Simulation summary

Formula; Symmetry; System; Method; Remark; Result
MoSi2-type Au₂Al; -; Cr substitutional on Al (CrAl), 1 out of 9; HSE12s; -; "density of states within about 0.4 eV of the Fermi energy 0.218 states/eV per atom; spin polarisation near the Fermi level 2.02 %; total spin magnetic moment of the cell 3.851 μ_B; largest on-site spin moment 3.869 μ_B"
PtAuGa₂; P3̄m1, no. 164; Si substitutional on Ga (SiGa), x_Si = 16.7%; WC; -; density of states within about 0.4 eV of the Fermi energy 0.414 states/eV per atom
CaPd₆Bi; P4/mmm, no. 123; Eu substitutional on Ca (EuCa), 1 out of 4; hybrid DFT (HSE06); -; "density of states within about 0.4 eV of the Fermi energy 0.354 states/eV per atom; spin polarisation near the Fermi level 26.43 %; total spin magnetic moment of the cell 6.901 μ_B; largest on-site spin moment 6.837 μ_B"
Ca₃Zn₈In₃; C2/m, no. 12; -; HISS; -; density of states within about 0.4 eV of the Fermi energy 0.295 states/eV per atom
Li₃MgRh₄Zn₄; Cm, no. 8; -; DFT (r2SCAN); -; "density of states within about 0.4 eV of the Fermi energy 0.409 states/eV per atom; formation energy referenced to the Amm2 phases of MgRhZn and LiRhZn 15.37 meV atom⁻¹"
Fe5Si3; P63/mcm; Pd substituting for Fe (15-fold site), 1 in 20; DFT (r2SCAN); -; "density of states within about 0.4 eV of the Fermi energy 0.617 states/eV per atom; spin polarisation near the Fermi level -56.08 %; total spin magnetic moment of the cell 35.34 μ_B; largest on-site spin moment 2.359 μ_B"
CrPt₇; Fm3̄m, no. 225; Fe substitutional on Cr (FeCr), 1 out of 4; DFT (PBEsol); -; "density of states within about 0.4 eV of the Fermi energy 1.319 states/eV per atom; spin polarisation near the Fermi level 15.45 %; total spin magnetic moment of the cell 15.12 μ_B; largest on-site spin moment 3.291 μ_B"
ThHg₃; P6₃/mmc, no. 194; Au substitutional on Hg (AuHg), 1 out of 18; DFT (r2SCAN); -; density of states within about 0.4 eV of the Fermi energy 0.593 states/eV per atom
TaMoN; P4/nmm, no. 129; Se substitutional on N (SeN), 1 out of 8; DFT (r2SCAN); -; density of states within about 0.4 eV of the Fermi energy 0.267 states/eV per atom
Ca₂Ni₃P₄; P4̄m2, no. 115; neutral antisite Ni on the P sublattice (NiP) (5-fold site), supercell of 36 atoms; DFT (r2SCAN); -; density of states within about 0.4 eV of the Fermi energy 0.526 states/eV per atom
Ta₇Cr₆; R3̄m, no. 166; -; r2SCAN+rVV10; -; density of states within about 0.4 eV of the Fermi energy 0.753 states/eV per atom
Sc₆Ag₅Bi; Immm, no. 71; -; r2SCAN+SOC; -; density of states within about 0.4 eV of the Fermi energy 0.883 states/eV per atom
TiPtNiZn; I4̄m2, no. 119; neutral antisite Ti on the Zn sublattice (TiZn), supercell of 32 atoms; HSEsol; doubtful: the average over energy may be far from the value at the Fermi level itself, and can even change the other way; density of states within about 0.4 eV of the Fermi energy 0.278 states/eV per atom
delafossite CuFeO₂; R3̄m, no. 166; Mn substitutional on Fe (MnFe), 1 out of 7; DFT (PBEsol); doubtful: it relaxed to a cell whose proportions differ from the given one's by over 8%; "density of states within about 0.4 eV of the Fermi energy 0.542 states/eV per atom; spin polarisation near the Fermi level -84.76 %; total spin magnetic moment of the cell 8.019 μ_B; largest on-site spin moment 2.310 μ_B"
ordered Hf₀.₅Zr₀.₅V₂; F4̄3m, no. 216; Ti substitutional on Hf (Ti_{Hf}), 1 out of 4; optB88-vdW; -; density of states within about 0.4 eV of the Fermi energy 1.893 states/eV per atom
CaPdAlSi2; I-4m2; Ga substituting for Si, 1 in 18; DFT (r2SCAN); -; density of states within about 0.4 eV of the Fermi energy 0.201 states/eV per atom